monoclinic TiHfS$_{2}$Se$_{2}$ in #10, 2D sheet, 2L / DFT (r2SCAN) / electronic DOS in a window of about ±0.2 eV centered on the Fermi energy 0.067 states/eV per atom
FeB-type hafnium monosilicide in #62, (001) surface, 13.0-Å-thick slab / DFT (PBEsol) / electronic DOS in a window of about ±0.2 eV centered on the Fermi energy 0.609 states/eV per atom
Ga2Ta3 in P4/mbm, (100) surface, 13.7 Å film / WC / electronic DOS in a window of about ±0.2 eV centered on the Fermi energy 0.581 states/eV per atom
NbC, (110) film, about 13 Å thick, with V for the outermost Nb / RPBE / electronic DOS in a window of about ±0.2 eV centered on the Fermi energy 0.510 states/eV per atom
orthorhombic PdSi (palladium monosilicide) in #59, (001) surface, 15.0-Å-thick slab / r²SCAN+rVV10 / electronic DOS in a window of about ±0.2 eV centered on the Fermi energy 0.165 states/eV per atom
B2 MoW, (110) surface, 17.8-Å-thick slab / DFT (PBEsol) / electronic DOS in a window of about ±0.2 eV centered on the Fermi energy 0.649 states/eV per atom
HfWO4, (010) film, about 10 Å thick ({110} on the underlying tetragonal axes), with Se for the outermost O / DFT (r2SCAN) / electronic DOS in a window of about ±0.2 eV centered on the Fermi energy 0.622 states/eV per atom
orthorhombic VTa$_{2}$CN$_{2}$ in #38 / DFT (PBE) / electronic DOS in a window of about ±0.2 eV centered on the Fermi energy 0.211 states/eV per atom
Ir2GaPb in #187, (11-20) surface plane, 7.9 Å thick / optB88-vdW / electronic DOS in a window of about ±0.2 eV centered on the Fermi energy 0.845 states/eV per atom
ZrC, (110) film, about 8 Å thick, with Hf for the outermost Zr / DFT (PBEsol) / electronic DOS in a window of about ±0.2 eV centered on the Fermi energy 0.491 states/eV per atom
purple plague (AuAl$_{2}$) / DFT (r2SCAN) / electronic DOS in a window of about ±0.2 eV centered on the Fermi energy 0.294 states/eV per atom / mean carrier speed at the Fermi energy 11.29 10⁵ m/s
Ba2Mg in I4/mcm, (101) surface, 14.0 Å film / DFT (PBEsol) / electronic DOS in a window of about ±0.2 eV centered on the Fermi energy 1.601 states/eV per atom
InAs (indium arsenide), (001)-oriented slab, ca. 14 Å thick / DFT (LDA) / electronic DOS in a window of about ±0.2 eV centered on the Fermi energy 0.635 states/eV per atom
tetragonal Be$_{2}$CaGe$_{2}$ in #129, (100) surface, 6.1-Å-thick slab / PBE+D3(BJ) (remark: doubtful: the k-mesh, or the interpolation on it, may be too coarse) / electronic DOS in a window of about ±0.2 eV centered on the Fermi energy 0.467 states/eV per atom
rammelsbergite (nickel diarsenide) in #58, (100) surface, 7.0-Å-thick slab / DFT (PBE) / electronic DOS in a window of about ±0.2 eV centered on the Fermi energy 0.513 states/eV per atom
hexagonal molybdenum phosphide, (11-20) surface, 14.6-Å-thick slab / DFT (PBE) / electronic DOS in a window of about ±0.2 eV centered on the Fermi energy 0.713 states/eV per atom
hexagonal MoPI in #186 / DFT (r2SCAN) / electronic DOS in a window of about ±0.2 eV centered on the Fermi energy 0.301 states/eV per atom
δ′-niobium nitride / PBE+D2 / electronic DOS in a window of about ±0.2 eV centered on the Fermi energy 0.200 states/eV per atom / mean carrier speed at the Fermi energy 4.707 10⁵ m/s
tetragonal TiYGe in #129, (100) surface, 10.0-Å-thick slab / DFT (LDA) / electronic DOS in a window of about ±0.2 eV centered on the Fermi energy 1.276 states/eV per atom
ThCr2Si2-type Ru$_{2}$BaAs$_{2}$ in #139 / DFT (PBEsol) / electronic DOS in a window of about ±0.2 eV centered on the Fermi energy 0.351 states/eV per atom
monoclinic TaHfSe$_{4}$ in #10, 2D sheet, 2L / DFT (LDA) (remark: doubtful) / electronic DOS in a window of about ±0.2 eV centered on the Fermi energy 0.360 states/eV per atom
orthorhombic NiHfGeSi in #31, (100) surface, 5.8-Å-thick slab / DFT (PBEsol) / electronic DOS in a window of about ±0.2 eV centered on the Fermi energy 0.591 states/eV per atom
trigonal Al$_{2}$GaNi$_{2}$ in #156, (11-20) surface, 8.0-Å-thick slab / DFT (PBEsol) (remark: doubtful) / electronic DOS in a window of about ±0.2 eV centered on the Fermi energy 0.470 states/eV per atom
orthorhombic Ni$_{3}$CoB$_{2}$ in #42 / DFT (PBEsol) / electronic DOS in a window of about ±0.2 eV centered on the Fermi energy 0.726 states/eV per atom / spin polarisation of the electronic states near the Fermi level -14.90 % / highest spin magnetic moment among all atomic sites 0.538 Bohr magnetons